First-principles data

Si(100)-(2×1), with one Cl on each dimer atom, etch step Cl2(g) → Cl (held as an anion, near the surface but with no covalent bond to it) + Cl (on the site's own Si and its neighbour Si), with the surface's Si-Si (the named bond) parted (the first reaction of Cl2 near the Si-Si dimer bond of (*Si)2(*SiCl)SiCl; biaxially strained by -2%), 1.14 nm² cell | r²SCAN+rVV10 | scissile Cl–Cl bond length in the transition-state geometry 2.13 Å